Calculated properties

Task: estimate the r2SCAN meta-GGA result for YNi₄Sb₂(100) (P4₂/mnm) (7.4 Å film).
Answer: surface formation energy 1.31 J/m²

Q: What does PET-OMat-S (machine-learned potential) give for Zr₂RuPd(110) (P4/mmm) (4.6 Å film)?
A: The surface formation energy is 1.34 J/m².

Q: What does r2SCAN meta-GGA give for HgZn₄Se₂Te₃(11-20) (R3m) (6.3 Å film)?
A: The surface formation energy is 0.26 J/m².

Task: estimate the DFT-LDA result for the (001) surface of CaCoF4 (I41/a) (8.2 Å film) (remark: doubtful: it includes the strain energy of another functional's geometry).
Answer: surface formation energy 0.75 J/m²